Task: estimate the MACE-MPA-0 (machine-learned potential) result for Mn6FeGaN2 (Fm-3m, #225).
Answer: enthalpy of formation -0.25 eV atom⁻¹

Task: estimate the r2SCAN meta-GGA result for V3Cr3RhGa (R3, #146) (remark: doubtful: a missing or small moment may come from starting with too little spin, or none).
Answer: enthalpy of formation -0.04 eV atom⁻¹

Task: estimate the DFT (PBEsol) result for Ag5NiSn2 (R3m, #160) (at the lattice parameters of Cu5NiSn2).
Answer: density of electronic states g(E) within roughly 0.2 eV on either side of the Fermi level 0.260 states/eV per atom

Task: estimate the r2SCAN meta-GGA result for Ba2CdS3 (P-3m1, #164) (remark: doubtful).
Answer: hole effective mass m_h* harmonically averaged over directions 0.761 mₑ

Task: estimate the SevenNet-0 (machine-learned potential) result for Co2Ga3 (P-3m1, #164) (under uniaxial strain of +1% in the [0001] direction).
Answer: average volume per atom 13.8 Å^3/atom

Q: What does rMS-RPBEl give for MnN2Se2 (C2/m, #12) (up-up-down spin configuration) (remark: doubtful)?
A: The relative total energy (ferromagnetic start = 0) is -20.50 meV per Mn atom.

When unstrained ScN (Fm-3m) is measured, the band gap is 0.9 eV.
Q: What does HSE12 give for rock-salt scandium nitride (Fm-3m, #225) (under biaxial strain of +1.5% in the (110) plane, other dimensions fixed)?
A: The computed E_g is 1.22 eV.

Q: What does DFT (PBEsol) give for Ca2Cu2Cr2TeS5 (Pm, #6)?
A: The enthalpy of formation is -0.94 eV atom⁻¹.

Task: estimate the DFT (PBEsol) result for RuNi3SiGe (P-6m2, #187).
Answer: density of electronic states g(E) within roughly 0.2 eV on either side of the Fermi level 0.627 states/eV per atom

Task: estimate the DFT (PBEsol) result for TaCoAgAl (F-43m) (on the lattice of TaRuAgAl).
Answer: magnetization M 0.00 μB per atom

Task: estimate the HSE06 hybrid DFT result for BaSrCaLaTe4 (P2/m).
Answer: computed E_g 0.00 eV

Q: What does rVV10 give for C26H18N4Ni (Cmc2_1, #36) (pressure: 4 GPa)?
A: The computed E_g is 1.11 eV.

Task: estimate the MVS result for HfCo2Sn (P4_2/mmc, #131) (in the ferromagnetic phase).
Answer: computed E_g 0.00 eV

Task: estimate the MACE-MPA-0 (machine-learned potential) result for UFe4Al (F-43m, #216).
Answer: average volume per atom 14.1 Å^3/atom

Q: What does HSE06 hybrid DFT give for SrCd2Pt (Cmcm, #63)?
A: The enthalpy of formation is -0.60 eV atom⁻¹.

Q: What does r2SCAN meta-GGA give for ScIrNiGa (P6_3mc, #186)?
A: The density ρ is 9.787 g/cm³, the ⟨d_NN⟩ is 2.569 Å, the a is 4.162 Å, the lattice constant c is 8.270 Å and the mean Ir-site bond distance (CN = 11) is 2.700 Å.

Task: estimate the r²SCAN50 result for Al2SSeTe (P1) (P1 order with 52% unlike pairs).
Answer: median optical transition energy E_med 8.847 eV

Q: What does DFT (PBEsol) give for SrIr2B2 (Fddd, #70) (under biaxial strain of +4.5% in the (001) plane, other dimensions fixed)?
A: The computed E_g is 0.00 eV.

Task: estimate the PET-OMat-S (machine-learned potential) result for YSc4Ir5 (P4/mmm, #123).
Answer: enthalpy of formation -0.96 eV atom⁻¹

Task: estimate the r2SCAN meta-GGA result for Ta16Cu2Au2AlGa3 (I422, #97).
Answer: average volume per atom 17.0 Å^3/atom

Task: estimate the AM05 result for Hf2Co2Pt (P4/mbm).
Answer: average volume per atom 14.9 Å^3/atom

Q: What does DFT (PBEsol) give for CsPdC2N2Br (I4/mmm, #139) (pressure: 8 GPa)?
A: The computed E_g is 0.17 eV.

Task: estimate the r2SCAN meta-GGA result for Mn2CoSi3 (Cmmm, #65) (under uniaxial strain of +3% in the [100] direction).
Answer: magnetization M 0.00 μB per atom

In experiments on O2 (solid), the refractive index is 1.25 (4 K).
Task: estimate the r²SCAN+D4 result for O (oxygen) (P4_2/mnm, #136).
Answer: energy at which optical absorption first reaches 10 per micrometre 7.003 eV, 589 nm reflectivity 2.185 %, index of refraction at 589 nm 1.347, absorption index k at 589 nm 0.000, index of refraction at 193 nm 1.628 and absorption index k at 193 nm 0.000

Task: estimate the PET-MAD-S 1.6 (machine-learned potential) result for CaWSe4 (I4_1/a, #88).
Answer: single-crystal elastic constant C44 12.18 GPa, isotropic Poisson ratio (VRH) 0.336, isotropic aggregate V_P 3.227 km s⁻¹, shear sound speed (polycrystalline) 1.604 km s⁻¹ and Debye temperature Θ_D from the average sound velocity 177.6 K

Q: What does BEEF-vdW give for alpha-Ta3Ge?
A: The density of electronic states g(E) within roughly 0.4 eV on either side of the Fermi level is 0.655 states/eV per atom.

Q: What does r2SCAN meta-GGA give for LaIr2GaSi (I4mm, #107)?
A: The density of electronic states g(E) within roughly 0.2 eV on either side of the Fermi level is 0.410 states/eV per atom.

Q: What does SevenNet-l3i5+D3(BJ) (machine-learned potential) give for Hf2SnS4Se2 (P3m1, #156)?
A: The G_VRH is 22.46 GPa, the E_VRH is 56.46 GPa, the single-crystal elastic constant C11 is 119.5 GPa, the single-crystal elastic constant C12 is 37.49 GPa, the single-crystal elastic constant C13 is 14.63 GPa and the single-crystal elastic constant C33 is 38.20 GPa.

Task: estimate the r2SCAN meta-GGA result for Au4Ge (I-42m, #121).
Answer: density ρ 15.05 g/cm³, ⟨d_NN⟩ 2.558 Å, a 5.871 Å and mean Ge-site bond distance (CN = 8) 2.579 Å

Task: estimate the DFT (PBEsol) result for Ba2IrCuO6 (I4/m, #87) (remark: doubtful: a missing or small moment may come from starting with too little spin, or none).
Answer: density of electronic states g(E) within roughly 0.2 eV on either side of the Fermi level 1.037 states/eV per atom and highest spin moment of any atom 0.000 μB

Task: estimate the DFT (PBEsol) result for Hf2Pt3Ru3 (Pmmm, #47) (at the lattice parameters of Hf2Pt3Ni3).
Answer: density of electronic states g(E) within roughly 0.2 eV on either side of the Fermi level 0.802 states/eV per atom

Task: estimate the DFT (PBEsol) result for γ′-TiCo3 (ε = +1.5% along [111], all other strain components zero).
Answer: ⟨v_F⟩ 2.323 10⁵ m/s, highest spin moment of any atom 1.039 μB and energy relative to the unstrained structure 2.268 meV atom⁻¹